A Cl–N defect pair (ClO–NO) in corundum (Al2O3) (charge +1, spin 1/2, about C1 symmetry, nucleus: Al with 5 O at 1.87 to 1.99 Å and 1 N at 1.93 Å, 1.93 Å from the atom with the most spin) was studied in HSE06 (remark: the isotropic part lacks core polarization), where its ²⁷Al principal hyperfine constant A_ii (smallest in magnitude) equals -16.3 MHz, its intermediate-magnitude principal value of the ²⁷Al hyperfine tensor equals -20.0 MHz and its aluminum-27 A-tensor principal value with the largest magnitude equals -20.3 MHz.
Within r²SCAN+rVV10//rev-vdW-DF2, HCl adsorbed on Al-terminated θ-CuAl2(001) precovered with 19.2 H per nm² (1.46 nm² cell) (remark: the same calculation in rev-vdW-DF2 missed its lab check on clean surfaces; an adsorbed state may be short-lived) is found to have a ΔΔE_ads vs. clean surface (positive = weaker binding) of 0.08 eV.